Computed values

With vdW-DF, we obtain for Cu$_{2}$GaInSe$_{4}$ in I$\bar{4}$ (+4.5% [001] uniaxial strain) an E(ε) − E(0) of 5.950 meV per atom and a uniaxial stress (tension positive) of 1.596 GPa.

Calculations on V2SnGe in Pmmm (at 12 GPa) with GGA-PBEsol yield a density of states N(E) averaged over approximately E$_{F}$ ± 0.2 eV of 0.782 states/eV per atom and a mean Fermi velocity ⟨v$_{F}$⟩ of 3.802 10⁵ m/s.